Simulation summary

Q: What does DFT (r2SCAN) give for RuCaSrO<sub>4</sub> (I4mm, #107)?
A: The reflectivity for light of wavelength 450 nm is 18 %, the reflectivity for light of wavelength 550 nm is 20 %, the reflectivity for light of wavelength 633 nm is 13 % and the reflectivity for light of wavelength 650 nm is 13 %.